Calculated properties

Task: estimate the r2SCAN+U result for F4MgMn [P2_1/c].
Answer: hole effective mass at 2 degrees from the crystallographic c direction 15 m_e

Q: What does r2SCAN+rVV10 give for Ce2Rb2Te5 [Cmce]?
A: The VBM-referenced center of mass of the occupied Te 5s partial DOS is -10.33 eV, the occupation n_5p per Te atom is 4.5 and the VBM-referenced center of mass of the occupied Te 5p partial DOS is -1.93 eV.

Task: estimate the r²SCAN result for InPtY2 [P4/mmm].
Answer: heat of formation -0.95 eV/atom

Q: What does r²SCAN give for Sr2PtCuGa4 [Amm2]?
A: The occupation n_4p per Ga atom is 2.5 and the occupied Ga 4p band centre relative to E_F is -2.76 eV.